First-principles data

Formula & Case & Theory & Remark & Result \\
\hline
Ge–S bond oxidation in GeH2(OH)-SGeH3 (GeS2 cluster model) by aqueous H2O2 & 3 additional explicit water molecules, 1 M etchant, stepwise oxidation & r2SCAN-D4/SMD//B3LYP-D4 & this method missed its lab check & ΔG(separated reactants → TS4) at 25 °C (H transfer with Ge–S bond breaking) -107.0 kJ mol⁻¹; Gibbs energy ΔG of the post-reactive complex relative to the reactants at infinite separation (25 °C) -160.2 kJ mol⁻¹ \\
aqueous-phase scission of the germanium–oxygen bond in GeF3-OGe(OH)3 (a molecular model for GeO2) by H3PO4 & extra explicit waters: 3, etchant: 1 M, mechanism: associative & r2SCAN-D4/SMD//B3LYP-D4 & this method missed its lab check & TS4 Gibbs energy ΔG referenced to the separate reactants at 25 °C (Ge–O bond rupture) -22.7 kJ mol⁻¹; Gibbs energy ΔG of the post-reactive complex relative to the reactants at infinite separation (25 °C) -62.7 kJ mol⁻¹ \\